Computed values

According to rev-vdW-DF2, the transition state for diffusion of N into the Ru(10-11) surface (the most weakly bound atom of an adsorbed layer of 4.5 N atoms/nm² (3 per cell), with the others left on the surface, between its most stable site on the surface and that up to 2.15 Å deep) has a largest N-induced displacement of a host atom (all N atoms in the cell combined) of 0.89 angstrom and a substrate distortion energy E_dist per cell from all nitrogen atoms combined of 1.71 eV.